First-principles data

Mg4PdPt2 (R-3m) was studied in WC, where its density of states N(E) averaged over approximately E_F ± 0.2 eV equals 0.320 states/eV per atom. Within PET-OMat-S (machine-learned potential), CaTiCl6 (R-3) is found to have an E_form of -2.0 eV atom⁻¹. Within DFT (PBEsol), SrHOCl (P63mc) (biaxially strained by +0.75% in the (11-20) plane) is found to have a theoretical band gap E_g of 4.9 eV. Y3NiLiCuAl3 (P-62c) (+2.4% biaxial strain in the (0001) plane) was studied in DFT (r2SCAN), where its a-axis lattice constant equals 7.197 Å, its cell parameter along the c axis equals 7.869 Å, its mass per unit volume equals 4.486 g/cc, its average nearest-neighbor distance equals 2.746 Å, its minimum first-shell coordination distance d_min of Cu equals 2.852 Å and its longest Cu–neighbour distance in the first coordination sphere equals 2.939 Å. Within SCAN+rVV10, Fe14CoNi (I4/mmm) is found to have a net magnetization of 2.4 μB per atom. Within BEEF-vdW, Cu2CdSnSe3Te (Ama2) (remark: doubtful: it includes the strain energy of another functional's geometry) is found to have a ΔE relative to the Cm configuration of 4.744 meV atom⁻¹. Within hybrid DFT (HSE06), MoPt3 (Pm-3m) (-0.75% biaxial strain in the (001) plane) is found to have a net magnetization of 0.6 μB per atom. Within MGGAC, LuInCl2Br4 (C2) is found to have a theoretical band gap E_g of 4.0 eV.